- Sr3BN3 (space group P4/mmm, No. 123), cell parameters taken from Ca3BN3: r²SCAN0 calculated VBM–CBM gap 2.29 eV
- Zn3Al (space group I4/mmm): WC calculated VBM–CBM gap 0.00 eV
- SnSb2Te4 (space group R-3m), +2.4% biaxial strain in the (0001) plane, other dimensions held: LDA calculated VBM–CBM gap 0.25 eV
- Ir3Mg2Sb (space group P-3m1, No. 164): HSE06 calculated VBM–CBM gap 0.00 eV